ωB97M-V//ωB97X-D3(BJ) run on gaseous FeF2(CO)4, name: tetracarbonyldifluoroiron finished: Fe 3d contribution to the orbital occupied by the extra electron in the rearranged anion = 67 %, C 2p contribution to the orbital occupied by the extra electron in the rearranged anion = 10 %, C 2s contribution to the orbital occupied by the extra electron in the rearranged anion = 9 %, F 2p contribution to the orbital occupied by the extra electron in the rearranged anion = 6 %, O 2p contribution to the orbital occupied by the extra electron in the rearranged anion = 4 %, ⟨r²⟩^(1/2) of the extra electron's orbital in the rearranged anion = 1.3 Å